ωB97X-D3(BJ) run on gaseous PMe2(OiPr), name: isopropoxydimethylphosphine finished: P–C interatomic distance (central atom to ligand) = 1.829 Å, interatomic distance d(P-O) = 1.654 Å, C–P–C angle = 99 degrees, smallest ∠(C–P–O) = 98 degrees, widest C–P–O angle = 100 degrees